| Compound | Space group | System | Method | Result |
|---|---|---|---|---|
| HfZr2N3 | I4/mmm, no. 139 | - | DFT-PBEsol | density of states within about 0.4 eV of the Fermi level 0.302 states/eV per atom; energy relative to the Cmcm order -1.710 meV/atom |
| cubic double perovskite Ba2YTaO6 | - | - | PET-OMAD-S (machine-learned potential) | lowest optical phonon at the zone centre (negative if imaginary) -88.75 cm⁻¹ |
| ordered Ge0.5Si0.5 | Fm-3m, no. 225 | - | GFN1-xTB (tight binding) | volume 18.4 Å³ per atom |
| HfSnO4 | Cmmm, no. 65 | +2% uniaxial strain along [010], other dimensions held | rSCAN | mean electron mass 0.35 electron masses |
| GaN | - | - | PET-OMat-S (machine-learned potential) | lowest optical phonon at the zone centre (negative if imaginary) 146.2 cm⁻¹ |
| Cd3Cu4O7 | Imm2, no. 44 | - | SevenNet-0 (machine-learned potential) | shear modulus (Hill average) 23.93 GPa; Young's modulus (Hill average) 65.89 GPa; Poisson's ratio (Hill average) 0.377; longitudinal speed of sound in a polycrystal 4.212 km/s; transverse speed of sound in a polycrystal 1.875 km/s; elastic Debye temperature 273.2 K |
| Li2TaPO6 | R-3 | - | r2SCANh | calculated band gap 4.87 eV |
| Mg3PAs | Pmm2, no. 25 | +3% biaxial strain in the (010) plane, other dimensions held | HSEsol | calculated band gap 1.80 eV |